Calculated properties

| crystal | system | functional | remark | result |
|---|---|---|---|---|
| W (110), bare | reaction Hf(NMe2)4 → C8H23HfN4* + H* (by C-H scission; Hf(NMe2)4 = tetrakis(dimethylamido)hafnium) at a full inhibitor layer of butanal (bound by butanal → C4H7O* + ½ H2; 4.0 per nm²), 1.48 nm² supercell, gas pressure 10 Pa | transition-state theory on optB88-vdW//r2SCAN+rVV10 | not checked against measurements; a product has no bond to the surface, and might desorb; an unconfirmed saddle; with estimated vibrations | lg(k_rev/s⁻¹), T = 250 °C 5.3 |
| bare Cu(111) | reaction C4H10O3P* → C4H10O2P* + O* at a full inhibitor layer of butylphosphonic acid (bound by BuPO3H2 → PC4H10O3* + ½ H2; 5.4 per nm²), 1.48 nm² cell | transition-state theory on optB88-vdW//r2SCAN+rVV10 | r2SCAN+rVV10 missed its lab check on layers' densities and losses; other bonds change too; the products may lie far above their lowest places | lg(k_rev/s⁻¹), T = 250 °C 11.3 |
| amorphous HfO2 with 6.7 OH per nm² | reaction Hf(NEtMe)4 → HfC12H32N4(H)* (in which the surface's O-H bond parts, with what it took from the surface in brackets; Hf(NEtMe)4 = tetrakis(ethylmethylamido)hafnium) at a full inhibitor layer of bis(dimethylamino)dimethylsilane (bound by SiMe2(NMe2)2 + H* → SiC4H12N* + C2H7N; 1.7 per nm²), 1.19 nm² cell, gas at 10 Pa | transition-state theory on rev-vdW-DF2//r2SCAN+rVV10 | not checked against measurements; a product has no bond to the surface, and might desorb; one patch of a glass that a learned potential made; with estimated vibrations | lg(k_rev/s⁻¹), T = 250 °C 12.5 |
| bare Ru(0001) | reaction MoO2Cl2 → MoO2Cl2* (between the inhibitors) at a full inhibitor layer of bis(dimethylamino)dimethylsilane (bound by SiMe2(NMe2)2 → SiC6H17N2* + ½ H2; 1.9 per nm²), 1.57 nm² cell, gas at 10 Pa | transition-state theory on optB88-vdW//r2SCAN+rVV10 | not checked against measurements; from a constrained structure, not a true saddle; the inhibitors move aside, over an unknown barrier; the top may be a constrained point on the way into the layer; with estimated vibrations | lg(k_rev/s⁻¹), T = 400 °C 0.8; log10 γ (γ = reaction probability per collision) at 400 °C -0.5 |
| bare TiN(100) | reaction MoO2Cl2 → MoO2Cl* + Cl* at a full inhibitor layer of pivalic acid (bound by tBuCOOH → C5H9O2* + ½ H2; 3.9 per nm²), 1.78 nm² cell, gas at 10 Pa | transition-state theory on r2SCAN+rVV10 | not checked against measurements; a product has no bond to the surface, and might desorb; its electronic state is in doubt; the reference layer relaxed to a lower form; with estimated vibrations | lg(k_rev/s⁻¹), T = 400 °C 8.1 |
| a-Al₂O₃ with a surface OH coverage of 7.2 per nm² | reaction O-H* + WOCl4 → O-WOCl3* + HCl, 1.11 nm² supercell, gas pressure 10 Pa | transition-state theory on rev-vdW-DF2//r2SCAN+rVV10 | this method missed its lab check on sticking probabilities; a higher saddle may lie on the way; one patch of a glass that a learned potential made; other bonds change too; the slab has a lower form | lg(k_rev/s⁻¹), T = 250 °C 8.4; log10 γ (γ = reaction probability per collision) at 250 °C 0.0 |
| Co (0001), bare | reaction C4H9S* + H2O → BuSH + OH* at a full inhibitor layer of butanethiol (bound by BuSH → C4H9S* + ½ H2; 6.1 per nm²), 1.47 nm² supercell, gas pressure 10 Pa | transition-state theory on r2SCAN+rVV10 | this method missed its lab check on layers' densities and losses; a higher saddle may lie on the way | lg(k_rev/s⁻¹), T = 250 °C 12.1; log10 γ (γ = reaction probability per collision) at 250 °C -16.0 |
| Mo (110), bare | reaction C3H10NSi* + H2 → C3H11NSi + H* at a full inhibitor layer of hexamethyldisilazane (bound by SiMe3(NHSiMe3) → SiC3H10N* + SiC3H9*; 1.3 per nm²), 1.54 nm² supercell, gas pressure 10 Pa | transition-state theory on r2SCAN+rVV10 | this method missed its lab check on layers' densities and losses; a barrierless path may exist; a higher saddle may lie on the way | lg(k_rev/s⁻¹), T = 250 °C 8.1; log10 γ (γ = reaction probability per collision) at 250 °C -5.5 |